AgAu2AsS4 [I-42m]
functional: hybrid DFT (HSE06)
computed direct gap E_g^dir: 0.30 eV

Zn3InAlN4 [Pnma]
functional: DFT (r2SCAN)
computed direct gap E_g^dir: 0.35 eV

SnS2 [P63/mmc]
functional: hybrid DFT (HSE06)
computed direct gap E_g^dir: 1.13 eV
measured: SnS2 (CdI2 type (C6), P-3m1): smallest direct gap 2.88 eV (direct transition, optical absorption)

orthorhombic BaMgP₂ [#62]
functional: hybrid DFT (HSE06)
computed direct gap E_g^dir: 0.91 eV

Al2SnO5 [C2/c]
functional: r2SCAN+rVV10
computed direct gap E_g^dir: 2.83 eV

hexagonal BAsF₆ [#194]
functional: r2SCAN+rVV10
computed direct gap E_g^dir: 3.09 eV

cubic Li₂S
functional: hybrid DFT (HSE06)
computed direct gap E_g^dir: 5.35 eV

tetragonal Sr₂NbMoO₆ [#87]
functional: hybrid DFT (HSE06)
computed direct gap E_g^dir: 1.92 eV
ρ_calc: 5.92 g/cc
energy above the convex hull of competing phases: -4 meV/atom

triclinic Cu₂TiO₃(SeO₃) [#2]
functional: r2SCAN+rVV10
computed direct gap E_g^dir: 1.31 eV

RbNbO3 [Fd-3m]
functional: hybrid DFT (HSE06)
computed direct gap E_g^dir: 4.78 eV

triclinic B₄₆C₁₃ [#1]
functional: hybrid DFT (HSE06)
computed direct gap E_g^dir: 3.89 eV

orthorhombic YMnAsTe [#59]
functional: hybrid DFT (HSE06)
computed direct gap E_g^dir: 0.75 eV
computed band gap with SOC: 0.62 eV

monoclinic LiAgZr₂N₂S₂ [#6]
functional: hybrid DFT (HSE06)
computed direct gap E_g^dir: 2.70 eV
computed band gap with SOC: 2.09 eV

trigonal Ag₂HfV₂O₈ [#147], treated as non-magnetic
functional: r2SCAN+U
computed direct gap E_g^dir: 3.01 eV

monoclinic CuPdO₂ [#10]
functional: r2SCAN+U
computed direct gap E_g^dir: 0.26 eV

monoclinic Mg₂TaN₃ [#12]
functional: B3LYP
computed direct gap E_g^dir: 3.00 eV
computed band gap with SOC: 2.59 eV
ρ_calc: 7.11 g/cc
energy above the convex hull of competing phases: 59 meV/atom

chalcopyrite-type LiPN₂
functional: hybrid DFT (HSE06)
computed direct gap E_g^dir: 6.02 eV

cubic Cs₂SrSi₄ [#198]
functional: hybrid DFT (HSE06)
computed direct gap E_g^dir: 2.39 eV
computed band gap with SOC: 2.35 eV

trigonal YZnGaO₄ [#157]
functional: DFT (r2SCAN)
computed direct gap E_g^dir: 2.70 eV

monoclinic SrP₂Se₇ [#4], treated as non-magnetic
functional: DFT (r2SCAN)
computed direct gap E_g^dir: 1.14 eV

orthorhombic NiFe₂O₄ [#46]
functional: hybrid DFT (HSE06)
computed direct gap E_g^dir: 2.82 eV
ρ_calc: 5.32 g/cc
measured: NiFe2O4 (trevorite, Fd-3m): density 5.35 g/cm³

Ag3InHfO5 [Cc]
functional: DFT (r2SCAN)
computed direct gap E_g^dir: 1.38 eV

monoclinic AlGe₃N₅ [#4]
functional: hybrid DFT (HSE06)
computed direct gap E_g^dir: 3.88 eV
ρ_calc: 4.77 g/cc

trigonal ZrWSe₄ [#149]
functional: r2SCAN+rVV10
computed direct gap E_g^dir: 0.39 eV